triclinic copper tungstate [P-1], T/K = 600 by DFT-r2SCAN → median group velocity of heat-carrying phonons along the direction of highest thermal conductivity 2.1 km/s, median relaxation time τ of the heat carriers in the direction of maximum thermal conductivity 4.9 ps
Rh2Te2IBr [Cm], T/K = 300 by r2SCAN+rVV10 → median group velocity of heat-carrying phonons along the direction of highest thermal conductivity 1.6 km/s, median relaxation time τ of the heat carriers in the direction of maximum thermal conductivity 17 ps
Cs2V4O9 [P42/m], T/K = 300 by r2SCAN+U → median group velocity of heat-carrying phonons along the direction of highest thermal conductivity 1.4 km/s, median relaxation time τ of the heat carriers in the direction of maximum thermal conductivity 1.7 ps
InMoO4 [Cmmm], T/K = 300 by r2SCAN+U → median heat-carrier speed in the least thermally conductive direction 2.7 km/s, median phonon scattering time for heat-carrying modes in the direction of poorest heat conduction 6.5 ps